First-principles data

half-Heusler LuPtSb [F-43m, cubic] by DFT-HSE06 -> calculated E_gap 0.42 eV
In4Sn [R-3m, rhombohedral] by r2SCAN+rVV10 -> spin polarization of the current (negative for minority spin) 0.00 %, rms Fermi velocity 13.75 10⁵ m/s, ħω_p (minimum over directions) 9.34 eV, ρλ figure of merit 7.8 10⁻¹⁶ Ω m², ρ × λ (best axis) 7.5 10⁻¹⁶ Ω m², worst-axis ρλ product 8.4 10⁻¹⁶ Ω m²
TiP-type HfAs [P63/mmc] by DFT-r2SCAN -> r2SCAN resistivity of a square wire of width 8 nm at 300 K 55.1 μΩ-cm
CsRb5BaSi8O20 [Cm, monoclinic] by DFT-r2SCAN -> net spin moment 0.00 μB per atom
PtAu2O6 [Pnnm] by DFT-r2SCAN -> net spin moment 0.00 μB per atom
molybdenum trioxide [Pc, monoclinic] by DFT-r2SCAN -> enthalpy of formation -2.06 eV atom⁻¹; vs measured: MoO3 (orthorhombic, Pnma): formation enthalpy -745 kJ/mol, or -1.93 eV/atom (298 K)
(150) TiV2B4 surface [Immm, orthorhombic] by DFT-r2SCAN -> work function Φ 4.65 eV
(12-32) La2Pd15Au2 surface [R-3m, rhombohedral] by DFT-r2SCAN -> surface energy γ 1.44 J m-2
Na4WO5 [P-1, triclinic] by DFT-HSE06 -> calculated E_gap 5.10 eV
Zn10Ni3O16 [C2/m, monoclinic] by r2SCAN+U -> calculated E_gap 0.41 eV
PbSnTeSe [R3m, rhombohedral] by HSE06+D3 -> net spin moment 0.00 μB per atom
Li2PtAl3O6 [R-3m, rhombohedral] by DFT-PBEsol -> bulk elastic modulus 168 GPa
(101) Zr9S surface [Fddd, orthorhombic] by DFT-r2SCAN (remark: perhaps lowered by a distortion) -> surface energy γ 1.52 J m-2
Cs6K4Pd3Pt2C10 [Cm, monoclinic], temperature: 300 by DFT-HSE06 -> lattice thermal conductivity along the c axis at 300 K (BTE, HSE06) 4.29 W/(m·K)
Sc4ZrP5 [Immm, orthorhombic] by DFT-r2SCAN -> average volume per atom 18.7 Å³/atom
HgZn2 [Cmcm, orthorhombic] by r2SCAN+rVV10 -> spin polarization of the current (negative for minority spin) 0.00 %, rms Fermi velocity 13.97 10⁵ m/s, ħω_p (minimum over directions) 7.25 eV, ρλ figure of merit 12.8 10⁻¹⁶ Ω m², ρ × λ (best axis) 12.4 10⁻¹⁶ Ω m², worst-axis ρλ product 13.4 10⁻¹⁶ Ω m²
Au3SbO4 [I-42m, tetragonal] by DFT-r2SCAN -> net spin moment 0.00 μB per atom
actinium oxide [C2/m, monoclinic] by DFT-PBEsol -> calculated E_g^dir 3.51 eV, calculated E_g (with SOC) 3.07 eV
ScMo2O6 [P2_1, monoclinic] by r2SCAN+U -> bulk elastic modulus 215 GPa
RbNaMo2O4 [R-3m, rhombohedral] by r2SCAN+U -> shear elastic modulus 58 GPa, elastic modulus (E) 146 GPa
Cs2NiTe2 [Pbam, orthorhombic], temperature: 600, doping: 21 by DFT-r2SCAN -> n-type Fermi surface complexity factor N_v*K* (10²¹ cm⁻³, 600 K) 4.1, best-to-worst-axis S²σ ratio at 600 K, at the electron concentration that maximises the best-axis S²σ 123.6, Fermi surface complexity factor at a hole concentration of 10²¹ cm⁻³ and 600 K 1.2, peak σS² along the most favourable axis relative to σS² along the least favourable axis at equal p-type doping (600 K) 47.3
M-fergusonite samarium niobate by DFT-r2SCAN -> average volume per atom 12.9 Å³/atom
MnGeTe2 [R-3m, rhombohedral] by DFT-r2SCAN -> maximum local moment m_max 4.41 μB, saturation magnetization 0.00 T, energy change from FM to the most stable non-FM ordering -28.4 meV per magnetic atom
Ga3O4 [C2/m], compare: mixture by DFT (LDA) -> V_LDA 12.61 Å³/atom, formation energy in the local density approximation -2.058 eV atom⁻¹
CaLaO2(O2) [Cm, monoclinic] by DFT-r2SCAN -> shear elastic modulus 27 GPa, elastic modulus (E) 72 GPa
BaYSbS4 [Pnma, orthorhombic] by r2SCAN, on the structure from HSEsol, of the electrons alone, at long wavelengths -> refractive index from the r2SCAN meta-GGA 2.698, Δn (r2SCAN) 0.271
(01-12) TiTaReOs surface [R-3m, rhombohedral] by DFT-r2SCAN -> surface energy γ 3.59 J m-2
BiMgVO5 [P21/c] by DFT-HSE06 -> enthalpy of formation -2.22 eV atom⁻¹
LaCrS3 [Pnma, orthorhombic] by DFT-r2SCAN -> electron effective mass for density of states calculations 1.46 m_e, hole density-of-states effective mass 1.82 m_e, minimum interband spacing to the next-higher band over near-edge electron states 0.41 eV, lightest principal electron mass 0.62 m_e, electron effective mass in the heaviest direction 32.5 m_e, absolute CBM offset between spin channels 0.00 eV
silver thioantimonite [P2_1/c, monoclinic] by r2SCAN+rVV10 -> shear elastic modulus 11 GPa, elastic modulus (E) 31 GPa
KMgAlP2 [P3m1], temperature: 300 by DFT-r2SCAN -> lattice thermal conductivity along [001] at 300 K obtained by solving the BTE with r2SCAN force constants 2.52 W/(m·K)
TiVPt4 [Pmmm, orthorhombic] by DFT-PBEsol -> crystal density 16.72 g/cm³, energy relative to competing phases 55 meV per atom, density of states at the Fermi energy 0.67 per eV per atom